Calculated properties

We ran DFT (r2SCAN) on orthorhombic MgHgSe2 in Pmn2_1 and found that its computed min. direct gap is 0.90 eV.

When orthorhombic Y2TeO6 in P2_12_12_1 is calculated with hybrid DFT (HSE06), the computed min. direct gap is 5.30 eV.

When monoclinic TiW2O8 in C2/c is calculated with hybrid DFT (HSE06), the computed min. direct gap is 4.01 eV and the computed E_g (with SOC) is 3.87 eV.

We ran hybrid DFT (HSE06) on rocksalt MnO in Fm-3m and found that its computed min. direct gap is 3.70 eV.